Simulation summary

Task: estimate the r2SCAN result for a (101) slab of SrPd2As2 [I4/mmm, tetragonal].
Answer: γ_surf 0.81 J m⁻²

Task: estimate the r2SCAN result for the (001) surface of ThAsSe [P4/nmm].
Answer: γ_surf 0.42 J m⁻²

Q: What does r2SCAN give for the (011) surface of β-TaON [P21/c]?
A: The γ_surf is 1.84 J m⁻².

Task: estimate the r2SCAN+rVV10 result for the (111) surface of Ba2AcPb [Fm-3m] (remark: perhaps lowered by a distortion).
Answer: γ_surf 0.16 J m⁻²

Task: estimate the r2SCAN result for the (100) surface of CaPtAlSi2 [I4mm].
Answer: γ_surf 1.00 J m⁻²

Q: What does r2SCAN give for a (11-22) slab of ruthenium monoboride (RuB) [P-6m2, hexagonal]?
A: The γ_surf is 2.89 J m⁻².

Task: estimate the r2SCAN+rVV10 result for the (111) surface of LaRhSi2 [Cmcm].
Answer: γ_surf 1.53 J m⁻²

Task: estimate the r2SCAN result for a (001) slab of SrIr2Si2 [I4/mmm, tetragonal] (alternate slab termination).
Answer: γ_surf 1.17 J m⁻²

Task: estimate the PBE result for the (110) surface of YPt2 [Fd-3m].
Answer: γ_surf 1.39 J m⁻²

Task: estimate the r2SCAN+rVV10 result for the (01-12) surface of Lu3SbS6 [R3].
Answer: γ_surf 0.63 J m⁻²

Q: What does r2SCAN+rVV10 give for a (331) slab of LiPtInPb [F-43m, cubic]?
A: The γ_surf is 0.59 J m⁻².

Task: estimate the r2SCAN result for the (10-12) surface of Ni2ZrGa [P63/mmc] (no spin).
Answer: γ_surf 2.01 J m⁻²